First-principles data

| Compound | System | Method | Remark | Result |
|---|---|---|---|---|
| a 3-atom Mo cluster on Si(100)-(2×1), with one OH and one H on each dimer, and every OH on the same side of the row | lowest form found, including any reaction with the surface | r2SCAN+rVV10 | this method missed its lab check; an atom lies within the surface; it reacts with the surface, and a lower structure may well be missing | energy per atom above the bulk-metal reference 2.11 eV; mean adsorption energy per atom relative to free atoms (positive = exothermic) 3.88 eV |
| clean m-HfO$_{2}$(-111) surface with an adsorbed Pd_6 cluster | lowest form found, unreacted with the surface | r2SCAN+rVV10 | this method missed its lab check; rests on an intact structure that is metastable against reacting with the surface; this method wrongly makes the bulk metal magnetic | energy per atom above the bulk-metal reference 1.33 eV |
| Ru_2/InP(110) (clean surface) | lowest form found, including any reaction with the surface | DFT (PBEsol) | the same calculation in r2SCAN+rVV10 missed its lab check; may include a change of the surface itself; an atom lies within the surface; it reacts with the surface, and a lower structure may well be missing | energy per atom above the bulk-metal reference 1.23 eV; mean adsorption energy per atom relative to free atoms (positive = exothermic) 6.53 eV |
| Ni4 cluster adsorbed on the bare TiN(111) surface with Ti termination | lowest form found, unreacted with the surface | r2SCAN+rVV10 | this method missed its lab check; the slab's magnetism may be an artefact | energy per atom above the bulk-metal reference 0.10 eV; mean adsorption energy per atom relative to free atoms (positive = exothermic) 4.75 eV; dissociation energy into adsorbed 2-atom and 2-atom clusters 0.55 eV |
| Pd_6/hydroxylated α-Al$_{2}$O$_{3}$(0001) with 15.3 μ-OH per nm² | lowest form found, unreacted with the surface | r2SCAN+rVV10 | this method missed its lab check; this method wrongly makes the bulk metal magnetic | energy per atom above the bulk-metal reference 1.85 eV |
| 4-atom aluminum nucleus on the surface of monolayer WSe$_{2}$ | lowest form found, unreacted with the surface | r2SCAN+rVV10 | this method missed its lab check | energy per atom above the bulk-metal reference 1.72 eV; mean adsorption energy per atom relative to free atoms (positive = exothermic) 2.02 eV; dissociation energy into adsorbed 2-atom and 2-atom clusters 2.42 eV |
| Mo_2 adsorbed on Si$_{0.5}$Ge$_{0.5}$(100)-(2×1) with two H atoms per surface dimer, one at each end | lowest form found, including any reaction with the surface | rev-vdW-DF2 | the same calculation in r2SCAN+rVV10 missed its lab check; it reacts with the surface, and a lower structure may well be missing | energy per atom above the bulk-metal reference 2.33 eV; mean adsorption energy per atom relative to free atoms (positive = exothermic) 4.43 eV |
| cluster of 4 rhodium atoms on a silanized, (101)-oriented α-cristobalite SiO$_{2}$ substrate with 2.4 trimethylsilyloxy and 2.4 OH groups per square nanometre | lowest form found, unreacted with the surface | DFT (PBEsol) | the same calculation in r2SCAN+rVV10 missed its lab check; may include a change of the surface itself; an atom lies within the surface; rests on an intact structure that is metastable against reacting with the surface | energy per atom above the bulk-metal reference 2.91 eV; mean adsorption energy per atom relative to free atoms (positive = exothermic) 3.77 eV; dissociation energy into adsorbed 2-atom and 2-atom clusters 2.30 eV |
| cluster of 5 Ir atoms on Ti(0001) | lowest form found, unreacted with the surface | DFT (PBEsol) | the same calculation in r2SCAN+rVV10 missed its lab check; a larger cell may hold a lower, longer shape; the program warned about an electronic state; the slab's magnetism may be an artefact | energy per atom above the bulk-metal reference -0.80 eV; mean adsorption energy per atom relative to free atoms (positive = exothermic) 9.18 eV; dissociation energy into adsorbed 3-atom and 2-atom clusters 0.15 eV |
| cluster of 2 Pd atoms on Co(0001) | lowest form found, unreacted with the surface | RPBE | the same calculation in r2SCAN+rVV10 missed its lab check; this method wrongly makes the bulk metal magnetic | energy per atom above the bulk-metal reference 0.15 eV |
| cluster of 2 cobalt atoms on an octahedrally coordinated (1T) PtSe$_{2}$ monolayer | lowest form found, unreacted with the surface | r2SCAN+rVV10 | this method missed its lab check; rests on an intact structure that is metastable against reacting with the surface; the reference is hcp Co, though this method puts fcc lower | energy per atom above the bulk-metal reference 2.45 eV |
| Pt2 on S-deficient monolayer MoS$_{2}$ (freestanding, one S vacancy per 16 top S sites) | lowest form found, unreacted with the surface | r2SCAN+rVV10 | this method missed its lab check; a much lower form may have been missed; the flat form isn't level | energy per atom above the bulk-metal reference 1.48 eV; mean adsorption energy per atom relative to free atoms (positive = exothermic) 4.63 eV |
| Co_3/TiC(100) (clean surface) | lowest form found, unreacted with the surface | r2SCAN+rVV10 | this method missed its lab check; the reference is hcp Co, though this method puts fcc lower | energy per atom above the bulk-metal reference 1.24 eV |
| cluster of 2 Pd atoms on Ta(110) | lowest form found, unreacted with the surface | RPBE | the same calculation in r2SCAN+rVV10 missed its lab check; this method wrongly makes the bulk metal magnetic | energy per atom above the bulk-metal reference -1.25 eV |
| 3-atom cobalt cluster adsorbed on θ-TaN(0001) whose next N sites are all filled by NH | lowest form found, unreacted with the surface | r2SCAN+rVV10 | this method missed its lab check; the program warned about an electronic state; the slab's magnetism may be an artefact; an idealized termination; the reference is hcp Co, though this method puts fcc lower | energy per atom above the bulk-metal reference 1.73 eV |
| Ru_2 on β-Si$_{3}$N$_{4}$(10-10) (4.5 NH$_{2}$ nm⁻² and 4.5 NH nm⁻²) | lowest form found, unreacted with the surface | rev-vdW-DF2 | the same calculation in r2SCAN+rVV10 missed its lab check; a lower flat form between the capping groups may have been missed | energy per atom above the bulk-metal reference 4.13 eV; mean adsorption energy per atom relative to free atoms (positive = exothermic) 3.03 eV |
| cluster of 5 Pd atoms on Ru(0001) | lowest form found, unreacted with the surface | RPBE | the same calculation in r2SCAN+rVV10 missed its lab check; this method wrongly makes the bulk metal magnetic | energy per atom above the bulk-metal reference -0.17 eV |
| a 2-atom Ru cluster on bare Ge(100), with buckled dimers (p(2×2)) | lowest form found, including any reaction with the surface | r2SCAN+rVV10 | this method missed its lab check; an atom lies within the surface; it reacts with the surface, and a lower structure may well be missing | energy per atom above the bulk-metal reference 1.54 eV; mean adsorption energy per atom relative to free atoms (positive = exothermic) 5.13 eV |
| a 6-atom Ru cluster on bare wurtzite ZnO(10-10) | lowest form found, unreacted with the surface | DFT (PBEsol) | the same calculation in r2SCAN+rVV10 missed its lab check | energy per atom above the bulk-metal reference 2.32 eV; mean adsorption energy per atom relative to free atoms (positive = exothermic) 5.45 eV; dissociation energy into adsorbed 3-atom and 3-atom clusters 5.69 eV |
| a 5-atom W cluster on monolayer MoTe2 | lowest form found, unreacted with the surface | DFT (PBEsol) | the same calculation in r2SCAN+rVV10 missed its lab check | energy per atom above the bulk-metal reference 3.55 eV; mean adsorption energy per atom relative to free atoms (positive = exothermic) 5.60 eV |
| 3-atom Rh cluster on bare C54-TiSi2(001) | lowest form found, including any reaction with the surface | r2SCAN+rVV10 | this method missed its lab check; it reacts with the surface, and a lower structure may well be missing; the thin slab distorts; the surface is metastable, as it has a lower form | energy per atom above the bulk-metal reference -0.77 eV; mean adsorption energy per atom relative to free atoms (positive = exothermic) 6.56 eV |
| a 6-atom Pd cluster on Cu(100) | lowest form found, unreacted with the surface | r2SCAN+rVV10 | this method missed its lab check; a larger cell may hold a lower, longer shape; this method wrongly makes the bulk metal magnetic | energy per atom above the bulk-metal reference 0.14 eV |